Computed values

r²SCAN predicts that beta-Y2NCl3 [C2/m] has a mean Bader basin volume V_Bader of Y of 14.0 Å³, a mean Bader basin volume V_Bader of N of 17.9 Å³ and a mean Bader basin volume V_Bader of Cl of 29.9 Å³.

r²SCAN predicts that Ca2AuZn3Ge4 [No. 115] has a calculated density of 6.54 g/cc.

r²SCAN predicts that SrInGa3 [No. 63] has a Bader partial charge averaged over Sr sites of 1.36 e, a Bader partial charge averaged over In sites of 0.11 e and a Bader partial charge averaged over Ga sites of -0.49 e.

r2SCAN+rVV10 shifted to the HSE06 gap predicts that CsAmCl6 [R-3m] has a calculated excess of the optical onset over the energy gap of 0.35 eV, an E_onset (direct absorption, α = 10/μm) of 2.08 eV, a direct-transition absorption coefficient α(589 nm) of 12 per μm and an ideal PCE at 0.5 μm absorber thickness (direct transitions only) of 21.4 %.

r²SCAN predicts that PdPt4Cu [P4/mmm] has a mean Pd spin magnetic moment including the spin polarization it induces of 0.38 Bohr magnetons.

r2SCAN shifted to the HSE06 gap predicts that AgSb5O13 [No. 63] has a calculated excess of the optical onset over the energy gap of 0.67 eV, an E_onset (direct absorption, α = 10/μm) of 4.41 eV, a direct-transition absorption coefficient α(589 nm) of 0.00 per μm and an ideal PCE at 0.5 μm absorber thickness (direct transitions only) of 7.4 %.

r²SCAN predicts that Hf4PtN2 [No. 63] has a plasma frequency ω_p of 3.61 eV, a Fermi-surface rms average of v_F of 4.22 ×10⁵ m/s, a bulk resistivity × electron mean free path of 16.8 ×10⁻¹⁶ Ω m², a ħω_p,min of 2.37 eV, a largest intraband plasma frequency of 4.63 eV and a resistivity scaling figure of merit ρλ for the best axis of 10.5 ×10⁻¹⁶ Ω m².

r2SCAN+rVV10 predicts that Ba2SiTe5 [No. 62] has a Te 5p-band center vs. VBM (occupied states) of -3.06 eV.

r²SCAN gives KUO3I [No. 11] an electron effective mass along the b axis of 8.1 m0.

r²SCAN predicts that TbPt2Si [Pnma] has a ρλ product along the least favorable axis of 35.0 ×10⁻¹⁶ Ω m².

r²SCAN predicts that Ta3Nb4V [No. 123] has a total magnetic moment per atom of 0.00 μB per atom.

r²SCAN gives ZrAgGa [No. 189] an interband ε_2 at 3 eV of 8.6 and an interband ε_2 at 5 eV of 8.2.

r2SCAN+rVV10 predicts that CuPtTe4 [No. 10] has a mean Bader basin volume V_Bader of Cu of 13.8 Å³, a mean Bader basin volume V_Bader of Pt of 20.6 Å³ and a mean Bader basin volume V_Bader of Te of 27.8 Å³.

r2SCAN+rVV10 predicts that K4ZrTe4 [No. 137] has a formation energy from the elements of -1.22 eV atom⁻¹.

r2SCAN+U shifted to the HSE06 gap predicts that Hg2CrPaO6 [No. 148] has a refractive index at 589 nm (E ⊥ c) of 2.46 and a real part of the refractive index for E ∥ c at 589 nm of 2.31.

r²SCAN predicts that Y2Au3Zn6 [P-62m] has a smallest zinc–zinc separation d_min of 2.52 angstrom, a NN Au–Zn separation of 2.54 angstrom and a NN Y–Au separation of 3.10 angstrom.

r2SCAN+rVV10 gives Tl3DyBi2S6 [No. 12] a m_e* (7° from [10−1]) of 0.21 m0, an electron effective mass along the b axis of 0.35 m0 and a m_e* (13° from [101]) of 0.36 m0.

r2SCAN+rVV10 predicts that C6H8MnO4 [No. 15] has a m* of holes at 4° from the normal to (100) of 16 m0 and a hole effective mass along b of 20 m0.

r²SCAN predicts that Rb2MnIr3O12 [No. 166] has a PDOS(E_F) of manganese 3d orbitals per eV per atom of Mn of 0.29, a PDOS(E_F) of iridium 5d orbitals per eV per atom of Ir of 1.05 and a PDOS(E_F) of oxygen 2p orbitals per eV per atom of O of 0.39.

r²SCAN gives Y4Cu3O4S4 [No. 121] an electronic DOS at the Fermi energy of 0.40 per eV per atom.

r²SCAN predicts that NbPd5Cu2 [No. 139] has a volume per atom of 14.3 Å3/atom.

HSE predicts that Heusler Ru2TaAl [Fm-3m] has a calculated minimum direct band gap of 0.91 eV, a calculated SOC-corrected band gap of 0.40 eV and a calculated minimum vertical band gap in the presence of SOC of 0.75 eV.

r²SCAN predicts that Ca4P6N12S [No. 217] has a Pugh's ratio B/G of 2.50, a compressional wave velocity of 9.00 km s⁻¹, a transverse sound velocity of 4.60 km s⁻¹, an average sound speed v_avg of 5.15 km s⁻¹, a Debye temp. of 634 K and a κ_ph,min of 1.7 W/(m K).

r²SCAN gives Mg3Rh4Ga [No. 166] a main component V_zz of the EFG tensor at Ga of -1.09 ×10²¹ V/m², a η of the EFG at Ga of 0.00, an unsigned quadrupole coupling constant (QCC) of Ga of 4.51 MHz and a highest Ga NQR frequency of 2.26 MHz.